* TaMoS2Te2 in P-6m2: PBE+D3(BJ) density of states N(E) averaged over approximately EF ± 0.4 eV 0.522 states/eV per atom
* NiSi2 in Fm-3m, No. 225: PW91 theoretical band-gap energy 0.0 eV
* InGa3Al4N8 in Pm, No. 6: HSE06@PBE theoretical widest DOS gap near the Fermi level EF 3.463 eV, theoretical HOMO-LUMO gap 3.463 eV
* W3Ge2Si4 in C2/m, No. 12: PBE bulk modulus B 201 GPa
* ZrCoBi in F-43m, (110) surface, 8.7 Å film: PBEsol surface formation energy 1.7 J m-2
* SiGe in Ama2, No. 40, (010)-oriented surface, film thickness: 22.2 Å, termination: H: PBE CBM depth below vacuum 3.9 eV
* SnSi2CGe2 in Imm2, No. 44: PBEsol lattice parameter a 3.622 Å, unit-cell parameter b 3.845 Å, length of lattice vector c 16.48 Å, crystallographic density Dx 4.808 g/cm3, average nearest-neighbor distance 2.231 Å, shortest interatomic distance 2.033 Å
* Mg3ZnO4 in P4/mmm, No. 123, (110)-oriented surface, 4.2 Å thin film: HSEsol theoretical band-gap energy 3.9 eV
* In2AlSb3 in I-4m2, (100) surface, 6.8 Å film: r2SCAN VBM depth below vacuum 4.9 eV
* InAlO3 in R3c, No. 161: vdW-DF (remark: doubtful: it includes the strain energy of another functional's geometry) heat of formation -2.3 eV/atom
* MgAlInTiN4 in P3m1, No. 156: PET-OMAD-S (machine-learned potential) Voigt–Reuss–Hill shear modulus 66.99 GPa, E_VRH 177.5 GPa, highest Γ-point phonon frequency of the simulation cell 672.2 cm^-1, formation energy referenced to the P-6m2 phases of MgIn2TiN4 and MgAl2TiN4 20.97 meV/atom, polycrystalline Poisson's ratio ν (Hill average) 0.325, aggregate compressional wave velocity VP 7.439 km s⁻¹
* HfTiSi2 in Pmn2_1, No. 31, (100)-oriented surface, 5.5 Å thin film: PET-OMat-S (machine-learned potential) surface formation energy 1.8 J m-2